Simulation summary

Q: What does r²SCAN give for rhombohedral InNaO2 [R-3m]?
A: The average volume per atom is 12.4 Å^3/atom.

Q: What does r²SCAN give for the (10-14) face of trigonal GaFe4Mn [P-3m1]?
A: The surface energy is 2.29 J/m2.

Task: estimate the r²SCAN result for the (31-1) face of monoclinic CuSc2Si2 [C2/m].
Answer: surface energy 1.52 J/m2

Task: estimate the LAK result for rhombohedral Zn4KP3 [R-3m].
Answer: mass per unit volume 3.97 g/cm³ and energy relative to competing phases -11 meV atom⁻¹